First-principles data

Compound  Symmetry  System  Theory  Remark  Result
CF2/Co(0001) adsorption system  -  -  rev-vdW-DF2  -  net Bader charge on the adsorbate -0.49 e; work function change on adsorption (one adsorbate per 0.85 nm²) 0.25 eV; highest harmonic wavenumber of the adsorbate 969 cm-1
first transition state of Ga-P bond breaking in the wet etching of GaP by aqueous HF2⁻ (cluster model Ga(OH)2(H2O)-PH2)  -  3 further explicit waters, etchant at 1 mol/L, a path on which the metal first binds the new group; at this point: Ga-F forms and H transfer  ωB97M-V/SMD//B3LYP-D4  -  Ga-P Wiberg bond order (bond to the leaving group) 0.96; intrinsic atomic orbital charge on the central Ga 1.09 e; intrinsic atomic orbital charge on the leaving P -0.20 e; Ga-F Wiberg bond order (forming bond) 0.16
Ca2Au2Pb  P4/mbm  geometry optimized at the r²SCAN level  DFT (PBEsol)  -  product ρλ of resistivity and mean free path (constant mean free path, along a) 19.1 ×10⁻¹⁶ Ω m²; product ρλ of resistivity and mean free path (constant mean free path, along c) 12.1 ×10⁻¹⁶ Ω m²; product ρλ of resistivity and mean free path (constant mean free path, from the conductivity's mean over directions) 16.0 ×10⁻¹⁶ Ω m²
trigonal tellurium  P3121  Cl_Te  r²SCAN+rVV10  -  distance from the Cl atom to its nearest neighbour, Te (charge +1) 2.73 Å; displacement of the Cl atom from the lattice site (charge +1) 0.69 Å; distance from the Cl atom to its nearest neighbour, Te (charge 0) 2.55 Å; displacement of the Cl atom from the lattice site (charge 0) 0.62 Å; distance from the Cl atom to its nearest neighbour, Te (charge -1) 2.52 Å; displacement of the Cl atom from the lattice site (charge -1) 0.74 Å
porous organosilicate glass (SiCOH) with two methyl groups to three Si (modelled as Si27C18O45H54)  -  reaction Si-O + HCl → Si-Cl + H-O of one molecule with one Si-O bond, at one 1.62 Å bond picked as typical, with the attacked Si bonded to 3 O and 1 C, and the leaving O to 2 Si at an angle of 150° to the bond  PBE0-D3(BJ) on r²SCAN+rVV10 geometries  barely checked against measurements; the glass is a bond-switching model; probably about 0.2 eV too low, to judge by coupled cluster on molecules  transition-state energy (relative to the free gas and the empty glass) 1.17 eV; activation barrier (from the molecule's lowest state beside the bond) 1.59 eV
gaseous Ru(allyl)Br(CO)3⁻  -  doublet, rearranged, anion of: (allyl)bromotricarbonylruthenium  ωB97X-D3(BJ)  -  zero-point energy 2.603 eV
amorphous In2O3  -  In atom (bonded to 5 O; 3.94 Å from the defect) at an O vacancy holding one H (charge +1; as H on metal; the missing O was bonded to 3 In; nearest metals In at 1.6 Å, In at 2.2 Å, In at 2.4 Å, In at 3.1 Å and In at 3.8 Å)  HSE06 on r²SCAN geometries  such values missed their lab check, which had only other elements; a learned potential made the glass; includes a lasting rearrangement of the glass  quadrupole coupling C_Q of ¹¹⁵In 290 MHz
amorphous InGaZnO4 (cooled at 270 K/ps)  -  O atom (bonded to 2 In and 2 Zn; 3.53 Å from the defect) at an O vacancy holding one H (charge +1; as H on metal; the missing O was bonded to 1 In, 1 Ga and 1 Zn; nearest metals Ga at 1.8 Å, Zn at 1.9 Å, In at 2.2 Å, Zn at 3.2 Å and Ga at 3.2 Å)  DFT (r2SCAN)  not checked against measurements; a learned potential made the glass; without the cell's charged background, about 0.2 eV higher per unit of positive charge; with the core hole its sign may differ  initial-state O 1s binding-energy shift (relative to its element's mean in the defect-free film) -0.04 eV; initial-state O 1s binding-energy shift (relative to the same atom without the defect) 0.04 eV
single interstitial Na atom in a-SiOCN:H with 11% H  -  q = +1 e, Fermi level in mid-gap, arithmetic mean over the global-minimum sites of the cells  DFT (r2SCAN)  not checked against measurements; the glass is a bond-switching model; the glass settled further in some cells  solution energy (against bulk Na) -1.39 eV; solution energy (against a free Na atom) -2.47 eV
Al on Ti's site in a stack of amorphous SiO2 between TiN(001) electrodes with 1.7 more O per nm²  -  electrode termination layer at interface 1, number of N neighbours = 5, sheet density 8.6×10¹³/cm²  DFT (PBEsol)  one site in one model; not checked against measurements  formation energy at the electrode's Fermi level (against fcc Al and hcp Ti) 1.95 eV
(0001)-oriented wurtzite-phase ZnO, surface-hydroxylated to 5.6 bridging OH groups/nm²  -  Zn atom (in C2H5O3Zn; bonded to C, and to 2 O of the surface) of the adsorbed product of the step O-ZnEt* + O3 → O-Zn(CH2CH2-OOOH)* (earlier: ZnEt2 binds at O-H and loses Et as C2H6), adsorbate coverage of 0.92 per nm²  r²SCAN ΔSCF on r²SCAN+rVV10 geometries  not checked against measurements; the slab has an unscreened polarization field; the product may have lower forms  core-level Zn 2p3/2 binding-energy shift (relative to Zn bonded to 2 C in gaseous ZnEt2) -3.54 eV; initial-state part of the Zn 2p3/2 shift (relative to Zn bonded to 2 C in gaseous ZnEt2) -2.41 eV; final-state (screening) part of the Zn 2p3/2 shift (relative to Zn bonded to 2 C in gaseous ZnEt2) -1.13 eV
polar orthorhombic (Pca21) HfO2 with Sr on 6.25% of the cation sites and compensating vacancies on 3.12% of the O sites, with the dopants filling adjacent cation planes in turn, normal to the polar phase's c axis  -  stress-free, Hf30Sr2O62 cell, single domain, axis 1 the long one and 3 along the polarization as counted from fluorite  DFT (LDA)  not checked against measurements  piezoelectric constant e33 -1.55 C/m²; piezoelectric constant e31 -0.89 C/m²; piezoelectric constant e32 -2.27 C/m²; piezoelectric constant e15 -0.02 C/m²; piezoelectric constant e24 0.60 C/m²